* ordered Sn0.5Ge0.5O2 [Cmmm], (010) surface, 10.0 Å thick film: PBE ionisation energy 7.17 eV
* ordered Mo0.5W0.5S2 [C2/m], sheet, number of layers: 2: r²SCAN ionisation energy 5.54 eV
* WS3 [P4/ncc], sheet, number of layers: 2: PBE+D3(BJ) ionisation energy 5.84 eV
* ordered Sn0.25Si0.75 [C2/m], (100) surface, hydrogen-terminated film, 9.9 Å thick: r²SCAN ionisation energy 4.82 eV
* CoSbO4 [Imma], (110) surface, 8.4 Å thick film: vdW-DF ionisation energy 6.02 eV
* GaSc2N3 [P-3m1], (10-10) surface, 10.9 Å thick film: PBEsol ionisation energy 4.38 eV
* B1 KH, (110) surface, 4.0 Å thick film: HSE06 ionisation energy 4.20 eV
* GaAlPSb [R3m], (11-20) surface, 8.3 Å thick film: r²SCAN ionisation energy 5.24 eV
* As2Te3 [C2/m], sheet, 3 layers: LDA ionisation energy 4.94 eV
* zinc-blende InP [F-43m], (110) surface, 4.2 Å film: HSE06@PBE ionisation energy 5.78 eV [measured: ionisation energy = 5.69 eV (zincblende, (110) face, 300 K, photoemission)]
* polar orthorhombic ZrO2, (100) surface, 10.5 Å thick film: r2SCAN0 ionisation energy 9.04 eV
* VCoSi [F-43m], (110) surface, 9.5 Å thick film: r²SCAN ionisation energy 4.45 eV
* InB2P3 [Imm2], (100) surface, 3.4 Å film: LDA ionisation energy 5.57 eV
* r-BN, sheet, number of layers: 4: HSE06@PBE (remark: doubtful) ionisation energy 6.67 eV
* α-SnS, (010) surface, 6.0 Å thick film: PBE+rVV10L ionisation energy 5.18 eV [measured: SnS (Pnma): ionisation energy = 4.71 eV (single crystal, 300 K, XPS)]
* BaCa2As2 [Cmc2_1], (100) surface, 9.3 Å thick film: PBEsol ionisation energy 3.10 eV
* ordered AlAs0.5Sb0.5 [P-4m2], (100) surface, 10.6 Å thick film: PBE ionisation energy 4.87 eV
* AlBN2, sheet: HSE06@PBE ionisation energy 6.28 eV
* In3Se2S [Cm], sheet, layer count 1: PBE+D3 (remark: doubtful) ionisation energy 5.99 eV
* W2MoS6 [Cm], sheet, layer count 1: PBE+D3(BJ) ionisation energy 5.77 eV
* SnPbSi3CGe4 [Cm], (010) surface, 3.9 Å thick film: PBE ionisation energy 4.86 eV
* ordered GaSe0.75S0.25, sheet: PBE+D3 (remark: doubtful) ionisation energy 5.90 eV
* Ca4Bi2O [I4/mmm], (100) surface, 9.4 Å film: LDA ionisation energy 2.84 eV
* 3R-MoSSe, sheet, layer count 1: HSEsol (remark: doubtful) ionisation energy 6.50 eV